{"formula": "reduced-density amorphous InGaZnO4 (ρ = 5.53 g cm⁻³)", "case": "O atom (of those within 4 Å) whose 1s level changes most at an O vacancy holding one H (charge -1; with two electrons trapped on metals)", "xc": "HSE06 ΔSCF on r²SCAN geometries", "remark": "not checked against measurements; a learned potential made the glass; without the cell's charged background, about 0.2 eV higher per unit of positive charge; some sites may ionize in a larger cell; some sites aren't minima in HSE06; some sites include a lasting rearrangement of the glass; most sites are probably less stable than at charge +1", "ΔE_B(O 1s) relative to the O average in the defect-free film (mean of 24 sites) [eV]": -0.27, "O 1s core-level binding energy shift relative to the O average in the defect-free film (minimum over 24 sites) [eV]": -1.30, "O 1s BE shift vs. the defect-free film's O mean (highest of 24 sites) [eV]": 0.94, "chemical shift of the O 1s binding energy with respect to its average in the defect-free film, averaged over the 3 O atoms bound to 2 In and 1 Ga [eV]": -0.39, "mean O 1s core-level binding-energy shift over the 6 sites bonded to 1 In, 1 Ga and 1 Zn (relative to the O mean in the defect-free film) [eV]": -0.59, "mean O 1s core-level binding-energy shift over the 3 sites bonded to 1 In, 1 Ga and 2 Zn (relative to the O mean in the defect-free film) [eV]": -0.16}
{"formula": "a-InGaO (In:Ga = 1:1)", "case": "O atom (neighbours In at 2.14 Å (which has 5 O), In at 2.19 Å (6 O), In at 2.23 Å (6 O), In at 2.26 Å (6 O); 2.36 Å from the defect) at an O vacancy (charge +2; the missing O was bonded to 2 In and 1 Ga; nearest metals In at 2.1 Å, Ga at 2.5 Å, In at 2.6 Å, In at 3.2 Å and In at 3.3 Å)", "xc": "HSE06 ΔSCF on r²SCAN geometries", "remark": "not checked against measurements; a learned potential made the glass; includes a lasting rearrangement of the glass; without the cell's charged background, about 0.2 eV higher per unit of positive charge", "O 1s core-level binding energy shift relative to the O average in the defect-free film [eV]": 0.43}
{"formula": "α-cristobalite SiO2(101) surface with 4.9 single silanol groups per nm²", "case": "O atom (bonded to C and Ti; one of 4 alike) of intact adsorbed Ti(OEt)4, coverage 0.61 per nm²", "xc": "r²SCAN ΔSCF on r²SCAN+rVV10 geometries", "remark": "not checked against measurements", "core-level O 1s binding-energy shift (relative to O bonded to C and Ti in gaseous Ti(OEt)4) [eV]": 0.29, "initial-state part of the O 1s shift (relative to O bonded to C and Ti in gaseous Ti(OEt)4) [eV]": 0.88, "final-state (screening) part of the O 1s shift (relative to O bonded to C and Ti in gaseous Ti(OEt)4) [eV]": -0.59}
{"formula": "In-Ga-Zn oxide (amorphous, 4:2:3 metal atomic ratio)", "case": "O atom (neighbours Ga at 1.92 Å (which has 4 O), Zn at 1.94 Å (4 O), Ga at 1.98 Å (5 O), In at 2.63 Å (5 O); 3.35 Å from the defect) at an O vacancy (charge 0; the missing O was bonded to 2 In and 1 Ga; nearest metals Ga at 1.4 Å, In at 1.8 Å, In at 2.3 Å, Zn at 2.7 Å and Zn at 3.4 Å)", "xc": "LAK ΔSCF on r²SCAN geometries", "remark": "not checked against measurements; a learned potential made the glass", "O 1s core-level binding energy shift relative to the O average in the defect-free film [eV]": -0.13}